First-principles data

Zr2Pd4ZnAl [P-3m1] by GGA-PBEsol -> formation energy from the elements -0.7 eV/atom
NiTa2F12 [P-1] by rVV10 -> formation energy from the elements -3.1 eV/atom
SrCaSCl2 [P2/m] by r2SCAN+D4 -> volume 28 Å³ per atom
Zr2TaS6 [C2/m] by rVV10 -> formation energy from the elements -1.5 eV/atom
Ac4O4BrCl3 [I4mm] by HLE17 -> CBM effective mass 0.71 m_e
CoCr2Se4 [C2/m], (1 1 0) face, slab thickness = 3.4 Å by r2SCAN+rVV10 -> net magnetic moment μ 1.0 Bohr magnetons per atom
CuGeAsSe [R3m], (11-20) face, slab thickness = 5.9 Å by GGA-PBEsol (remark: doubtful) -> density of electronic states g(E) within roughly 0.2 eV on either side of the Fermi level 0.448 states/eV per atom
LiSn2BiSe4 [P2/m] by r²SCAN -> lattice constant a 7.207 angstrom, cell length b 4.205 angstrom, cell parameter along the c axis 7.218 angstrom
Hf2WIrO8 [Cmmm], neutral B interstitial, 24-atom cell by MGGAC (remark: doubtful: a missing or small moment may come from starting with too little spin, or none) -> total magnetization of the cell 0.004 μB, largest local spin magnetic moment μ_spin 0.003 μB
Nb2Co2In [P4/mbm], (1 0 0) face, slab thickness = 10.5 Å by r²SCAN -> surface formation energy 2.3 J/m²
SnGe5Si8 [Cm] by HSEsol -> calculated width of the largest electronic gap close to EF 0.770 eV, calculated E_gap (HOMO-LUMO) 0.770 eV
AgCu2Sn4 [R-3m], (10-11) face, slab thickness = 3.7 Å by GGA-PBEsol (remark: doubtful) -> density of electronic states g(E) within roughly 0.2 eV on either side of the Fermi level 0.482 states/eV per atom